tetragonal Li₂AgBi (P4/mmm, No. 123), P4/mmm order with 67% unlike pairs / PET-OMAD-S (machine-learned potential) / total-energy difference E − E(ordered Fm3̄m) 29.39 meV per atom
tetragonal Cs₂NaSbCl₆ (P4/mmm, No. 123), P4/mmm order with 33% unlike pairs / r2SCAN+rVV10 (remark: doubtful: it includes the strain energy of another functional's geometry) / total-energy difference E − E(ordered Fm3̄m) 69.86 meV per atom
tetragonal CoTiF₆ (P4/mmm, No. 123), P4/mmm order with 67% unlike pairs / MACE-MPA-0 (machine-learned potential) / total-energy difference E − E(ordered Fm3̄m) 35.73 meV per atom
TaMo3 (Pmma) / EAM (force field) / total-energy difference E − E(ordered Fm3̄m) 8.917 meV per atom
tetragonal Sr₂HfTiO₆ (P4/mmm, No. 123), P4/mmm order with 33% unlike pairs / PET-OMat-S (machine-learned potential) / total-energy difference E − E(ordered Fm3̄m) 10.21 meV per atom
tetragonal Ba₂ScNbO₆ (P4/mmm, No. 123), P4/mmm order with 33% unlike pairs / CHGNet 0.3.0 (machine-learned potential) / total-energy difference E − E(ordered Fm3̄m) 40.26 meV per atom
tetragonal Pd₂LiBi (P4/mmm, No. 123), P4/mmm order with 33% unlike pairs / SevenNet-0 (machine-learned potential) / total-energy difference E − E(ordered Fm3̄m) 56.97 meV per atom
tetragonal BaSrTi₂O₆ (BST50) (P4/mmm, No. 123), P4/mmm order with 33% unlike pairs / PET-OMat-S (machine-learned potential) / total-energy difference E − E(ordered Fm3̄m) -6.289 meV per atom
Cs2AgYBr6 (P4/mmm), P4/mmm order with 33% unlike pairs / PBEsol+SOC (remark: doubtful: it includes the strain energy of another functional's geometry) / total-energy difference E − E(ordered Fm3̄m) 45.62 meV per atom
tetragonal BaSrZr₂O₆ (P4/mmm, No. 123), P4/mmm order with 67% unlike pairs / PBE (remark: doubtful: it includes the strain energy of another functional's geometry) / total-energy difference E − E(ordered Fm3̄m) -1.523 meV per atom
tetragonal Sr₂CrVO₆ (P4/mmm, No. 123), P4/mmm order with 33% unlike pairs / PET-OMat-S (machine-learned potential) / total-energy difference E − E(ordered Fm3̄m) 40.56 meV per atom
tetragonal Pb₂HfNbO₆ (P4/mmm, No. 123), P4/mmm order with 67% unlike pairs / revTPSS (remark: doubtful: it includes the strain energy of another functional's geometry) / total-energy difference E − E(ordered Fm3̄m) -1.244 meV per atom